formula  case  theory  remark  E_B(Mo 3d5/2) (E_F = 0, calibrated to one experimental line) [eV]  molybdenum 3d5/2 core-electron binding energy shift (ΔCEBE) from the same level in the substrate [eV]
bare (110)-oriented molybdenum surface  surface Mo atom (bonded to H and 10 Mo; level with the adsorbate-free surface's top heavy atom; one of 2 alike) beside reacted NiCp2 (split into C10H9Ni (on Mo) and H (on Mo)), surface coverage 0.89 nm⁻²  RPBE ΔSCF on r2SCAN+rVV10 geometries  its lab check passed, but had no case like this; other products may be lower  227.69  -0.21